Simulation summary

monoclinic HfO2, Li interstitial complexed with a Si atom occupying a Hf lattice site, charge 0, spin 1/2, about C1 symmetry, nucleus: Hf with 7 O at 2.04 to 2.24 Å, 3.37 Å from the atom with the most spin by r2SCAN on HSE06 geometries (remark: this charge is never the stable one; the isotropic part lacks core polarization) → ¹⁷⁷Hf Fermi contact hyperfine interaction 12.9 MHz, ¹⁷⁷Hf dipolar HFC A_dip (A∥ = A_iso + 2A_dip) 0.88 MHz